SevenNet-0 (machine-learned potential) gives TaTi₄CN₄ in P3m1 a heat of formation of -1.2 eV atom⁻¹. r²SCAN predicts that K2Pd2PtTe4 in C2/m has a heat of formation of -0.7 eV atom⁻¹. PBEsol predicts that MgZn₃STe₂Se in Pmm2 has a heat of formation of -0.6 eV atom⁻¹. PBEsol gives Cs2Sr2PBi in P4mm a heat of formation of -0.7 eV atom⁻¹. r2SCAN+D3(BJ) gives Zr₅VNb₆ in Imm2 (remark: doubtful: it includes the strain energy of another functional's geometry) a heat of formation of 0.1 eV atom⁻¹. r²SCAN predicts that Cs₆OTe₂ in Fm-3m has a heat of formation of -1.3 eV atom⁻¹. PET-OMat-S (machine-learned potential) predicts that TaV3Pd4 in I4mm has a heat of formation of -0.2 eV atom⁻¹. HSE06 predicts that PtAuSn4 in P4/mmm has a heat of formation of -0.3 eV atom⁻¹. HSE06+D3(BJ) predicts that BiSbS2F2 in Pmn21 has a heat of formation of -1.3 eV atom⁻¹. r²SCAN gives Cu₂Hg₂In₂Te₃S₃ in P1 a heat of formation of -0.4 eV atom⁻¹. SevenNet-0 (machine-learned potential) gives GeSiO₄ in Cmmm a heat of formation of -2.1 eV atom⁻¹. PBEsol predicts that SrMg₆Al₂ in P4/mmm has a heat of formation of -0.1 eV atom⁻¹.